First-principles data

| crystal | case | method | remark | result |
|---|---|---|---|---|
| amorphous In-Ga-Zn-O (In:Ga:Zn = 2:3:1) | O atom (of a hydroxyl; neighbours Ga at 1.87 Å (which has 4 O), Ga at 2.26 Å (5 O), In at 2.32 Å (6 O); H at 0.993 Å; 0.99 Å from the defect) at interstitial H (charge +1; as a hydroxyl; nearest metals Zn at 2.3 Å, Zn at 2.4 Å, Ga at 2.4 Å, Ga at 2.5 Å and In at 3.0 Å) | HSE06 on r²SCAN geometries | such values missed their lab check; a learned potential made the glass | ¹⁷O C_Q -4.40 MHz; electric field gradient asymmetry parameter 0.69 |
| amorphous In-Ga-Zn-O (In:Ga:Zn = 1:1:2) | O atom (bonded to 2 Ga and 1 Zn; 3.32 Å from the defect) at an O vacancy (charge 0; the missing O was bonded to 2 Ga and 1 Zn; nearest metals Ga at 1.5 Å, Ga at 1.7 Å, Zn at 2.0 Å, Zn at 3.5 Å and Ga at 3.6 Å) | LAK on r²SCAN geometries | such values missed their lab check; a learned potential made the glass | ¹⁷O C_Q 4.97 MHz |
| amorphous In-Ga-Zn-O (In:Ga:Zn = 5:1:3) | O atom (bonded to 2 In and 2 Zn; 3.37 Å from the defect) at an O vacancy holding one H (charge -1; as H on metal; the missing O was bonded to 1 In, 1 Ga and 1 Zn; nearest metals Zn at 1.5 Å, In at 2.1 Å, Ga at 2.5 Å, Zn at 3.3 Å and Zn at 3.4 Å) | LAK on r²SCAN geometries | such values missed their lab check; a learned potential made the glass; it may ionize in a larger cell; metals trap two of the electrons, and in HSE06 such forms are almost never as stable as charge +1; the sign means little, as η is near 1 | ¹⁷O C_Q -1.62 MHz |
| amorphous gallium zinc oxide with an atomic Ga:Zn ratio of 1:2 | O atom (bonded to 1 Ga and 2 Zn; 3.05 Å from the defect) at interstitial H (charge +1; as a hydroxyl; nearest metals Zn at 2.4 Å, Ga at 2.4 Å, Zn at 2.5 Å, Zn at 2.7 Å and Ga at 2.9 Å) | HSE06 on r²SCAN geometries | such values missed their lab check; a learned potential made the glass | ¹⁷O C_Q 5.10 MHz |
| amorphous In-Zn oxide (In:Zn = 1:3) | O atom (bonded to 1 In and 3 Zn; 3.80 Å from the defect) at an O vacancy (charge 0; the missing O was bonded to 2 In and 1 Zn; nearest metals In at 2.0 Å, In at 2.1 Å, Zn at 2.6 Å, Zn at 2.8 Å and Zn at 3.4 Å) | HSE06 on r²SCAN geometries | such values missed their lab check; a learned potential made the glass; it may ionize in a larger cell | ¹⁷O C_Q 2.98 MHz |
| amorphous In-Ga-Zn oxide (In:Ga:Zn = 1:2:1) | O atom (bonded to 2 In and 2 Zn; 2.66 Å from the defect) at an O vacancy with one H 3.9 Å away (charge -1; as H on metal; the missing O was bonded to 1 In and 2 Ga; the metals nearest to the vacant site are In at 1.4 Å, Ga at 1.7 Å, Zn at 2.2 Å, Ga at 2.8 Å and Zn at 3.6 Å) | HSE06 on r²SCAN geometries | such values missed their lab check; a learned potential made the glass; metals trap two of the electrons, and in HSE06 such forms are almost never as stable as charge +1; the sign means little, as η is near 1 | ¹⁷O C_Q 2.50 MHz |
| amorphous indium zinc oxide with an atomic In:Zn ratio of 2:1 | O atom (bonded to 3 In and 1 Zn; 3.27 Å from the defect) at an O vacancy holding one H (charge -1; as H on metal; the missing O was bonded to 4 In; nearest metals In at 2.0 Å, In at 2.2 Å, In at 2.3 Å, In at 2.6 Å and Zn at 3.5 Å) | HSE06 on r²SCAN geometries | such values missed their lab check; a learned potential made the glass; it may ionize in a larger cell; metals trap two of the electrons, and in HSE06 such forms are almost never as stable as charge +1; the sign means little, as η is near 1 | ¹⁷O C_Q -1.76 MHz |
| amorphous indium gallium oxide with an atomic In:Ga ratio of 1:5 | O atom (bonded to 4 Ga; to 3 Ga without the defect; 3.55 Å from the defect) at interstitial H (charge -1; as a hydroxyl; nearest metals Ga at 2.4 Å, Ga at 2.6 Å, Ga at 2.7 Å, Ga at 2.7 Å and Ga at 2.8 Å) | HSE06 on r²SCAN geometries | such values missed their lab check; a learned potential made the glass; metals trap two of the electrons, and in HSE06 such forms are almost never as stable as charge +1 | ¹⁷O C_Q -2.76 MHz |
| Ga2O3 with an amorphous structure | O atom (bonded to 3 Ga; 3.54 Å from the defect) at an O vacancy holding two H (charge +2; as one H on metal and a hydroxyl; the missing O was bonded to 3 Ga; nearest metals Ga at 1.9 Å, Ga at 2.3 Å, Ga at 2.5 Å, Ga at 2.7 Å and Ga at 2.9 Å) | DFT (r2SCAN) | such values missed their lab check; a learned potential made the glass | ¹⁷O C_Q 6.78 MHz; electric field gradient asymmetry parameter 0.56 |
| amorphous InGaZnO4 | O atom (bonded to 1 In, 1 Ga and 1 Zn; 2.47 Å from the defect) at an O vacancy with one H 2.7 Å away (charge -1; as H on metal; the missing O was bonded to 1 In and 2 Zn; the metals nearest to the vacant site are Zn at 1.2 Å, Zn at 1.8 Å, In at 2.3 Å, Ga at 2.9 Å and Ga at 2.9 Å) | DFT (r2SCAN) | such values missed their lab check; a learned potential made the glass; metals trap two of the electrons, and in HSE06 such forms are almost never as stable as charge +1 | ¹⁷O C_Q 4.67 MHz; electric field gradient asymmetry parameter 0.65 |
| amorphous gallium zinc oxide with an atomic Ga:Zn ratio of 2:1 | O atom (bonded to 2 Ga and 1 Zn; 3.83 Å from the defect) at interstitial H (charge +1; as a hydroxyl; nearest metals Zn at 2.4 Å, Zn at 2.5 Å, Ga at 2.6 Å, Zn at 2.7 Å and Ga at 3.0 Å) | DFT (r2SCAN) | such values missed their lab check; a learned potential made the glass; includes a lasting rearrangement of the glass | ¹⁷O C_Q 4.92 MHz; electric field gradient asymmetry parameter 0.63 |
| amorphous In-Zn oxide (In:Zn = 1:5) | O atom (bonded to 4 Zn; 2.97 Å from the defect) (the higher in coupling of 2 such) at an O vacancy holding one H (charge +1; as H on metal; the missing O was bonded to 4 Zn; nearest metals Zn at 1.9 Å, Zn at 2.0 Å, Zn at 2.0 Å, Zn at 2.6 Å and In at 3.0 Å) | LAK on r²SCAN geometries | such values missed their lab check; a learned potential made the glass | ¹⁷O C_Q 1.25 MHz |